{"compound": "TlBiSTe", "space_group": "R3m", "method": "DFT-PBEsol", "VRH shear modulus G [GPa]": 21.23, "VRH Young's modulus [GPa]": 53.85, "C11 [GPa]": 75.14, "C12 [GPa]": 22.56, "C13 [GPa]": 28.47}
{"compound": "WGeO₄", "space_group": "P4̄2₁m", "method": "MACE-MPA-0 (machine-learned potential)", "VRH shear modulus G [GPa]": 92.69, "VRH Young's modulus [GPa]": 237.5, "C11 [GPa]": 240.7, "C12 [GPa]": 157.2, "C13 [GPa]": 116.7, "C33 [GPa]": 381.4}
{"compound": "CaOF", "space_group": "C2/m", "method": "DFT (r2SCAN)", "VRH shear modulus G [GPa]": 44.96, "VRH Young's modulus [GPa]": 116.4, "Hill-averaged Poisson ratio": 0.294, "polycrystalline longitudinal elastic wave velocity vl [km s⁻¹]": 6.964, "vt (polycrystal) [km s⁻¹]": 3.758}
{"compound": "Mn5Ga2Al", "space_group": "I4/mmm", "method": "MACE-MPA-0 (machine-learned potential)", "remark": "not the ground state", "VRH shear modulus G [GPa]": 58.69, "VRH Young's modulus [GPa]": 152.1, "C11 [GPa]": 171.5, "C12 [GPa]": 86.70, "C13 [GPa]": 114.0, "C33 [GPa]": 147.8}
{"compound": "Zn₂STe", "space_group": "I4̄2d", "method": "PET-MAD-S 1.6+D3(BJ) (machine-learned potential)", "VRH shear modulus G [GPa]": 28.31, "VRH Young's modulus [GPa]": 73.61, "C11 [GPa]": 84.96, "C12 [GPa]": 49.12, "C13 [GPa]": 49.78, "C33 [GPa]": 84.86}
{"compound": "CsMg₂Hg₂As₃", "space_group": "Pmmm", "method": "PET-MAD-S 1.6 (machine-learned potential)", "VRH shear modulus G [GPa]": 17.52, "VRH Young's modulus [GPa]": 44.02, "Hill-averaged Poisson ratio": 0.256, "polycrystalline longitudinal elastic wave velocity vl [km s⁻¹]": 2.955, "vt (polycrystal) [km s⁻¹]": 1.691, "elastic Debye temperature θD [K]": 185.6}
{"compound": "Ti₃In", "space_group": "P4/mmm", "method": "hybrid DFT (HSE06)", "remark": "doubtful: the cell is unstable against strain in DFT", "VRH shear modulus G [GPa]": 57.24, "VRH Young's modulus [GPa]": 148.1, "C11 [GPa]": 164.6, "C12 [GPa]": 96.78, "C13 [GPa]": 106.7, "C33 [GPa]": 130.6}
{"compound": "Sc₂Mn₃Fe", "space_group": "P6₃/mmc", "method": "SevenNet-l3i5 (machine-learned potential)", "VRH shear modulus G [GPa]": 23.32, "VRH Young's modulus [GPa]": 66.37, "C11 [GPa]": 187.5, "C12 [GPa]": 120.1, "C13 [GPa]": 116.7, "C33 [GPa]": 217.3}
{"compound": "MgPd₄Zn₄", "space_group": "I4/mmm", "method": "PET-OMat-S (machine-learned potential)", "VRH shear modulus G [GPa]": 41.38, "VRH Young's modulus [GPa]": 110.9, "C11 [GPa]": 179.2, "C12 [GPa]": 64.96, "C13 [GPa]": 99.38, "C33 [GPa]": 150.2}
{"compound": "fcc palladium", "method": "PET-MAD-S 1.6 (machine-learned potential)", "VRH shear modulus G [GPa]": 39.28, "VRH Young's modulus [GPa]": 109.6, "E − E(P63/mmc) [meV/atom]": -15.40, "Hill-averaged Poisson ratio": 0.395, "polycrystalline longitudinal elastic wave velocity vl [km s⁻¹]": 4.369, "vt (polycrystal) [km s⁻¹]": 1.819, "lab value": "shear modulus = 43.6 GPa (fcc), Young's modulus = 113 GPa (291 K), Poisson's ratio = 0.393 (polycrystal, 291 K, pure, cast), longitudinal speed of sound = 4.68 km/s, transverse speed of sound = 1.958 km/s (298 K, quasi-isotropic)"}
{"compound": "HgAl₄P₄Te", "space_group": "R3m", "method": "MACE-MPA-0 (machine-learned potential)", "VRH shear modulus G [GPa]": 22.37, "VRH Young's modulus [GPa]": 61.37, "C11 [GPa]": 121.1, "C12 [GPa]": 57.63, "C13 [GPa]": 54.66, "C33 [GPa]": 144.5}
{"compound": "K₂CdGeSe₃S", "space_group": "Cmc2₁", "method": "PET-OMat-S (machine-learned potential)", "VRH shear modulus G [GPa]": 10.22, "VRH Young's modulus [GPa]": 26.27, "highest Gamma-point phonon wavenumber of the calculated cell [cm-1]": 343.1, "energy relative to the Cm ordering [meV/atom]": -0.785, "Hill-averaged Poisson ratio": 0.284, "polycrystalline longitudinal elastic wave velocity vl [km s⁻¹]": 2.950}